r2SCAN meta-GGA predicts that MgZnO2 (Pmc21) with Hf on 12.5% of the Zn sites (2.6×10²¹ cm⁻³) (ordered alloy, periodic array of neutral dopants, at the undoped r2SCAN lattice) (remark: not checked against measurements; the host is distorted throughout the cell) has a mean linear lattice strain if the cell were freed of 1.113 %, a lattice strain along a if the cell were freed of 0.105 %, a lattice strain along b if the cell were freed of 0.110 %, a lattice strain along c if the cell were freed of 3.123 %, a linear lattice strain per dopant density of 4.20 Å³ and a calculated change in the band gap from the dopants' lattice strain alone of -0.144 eV.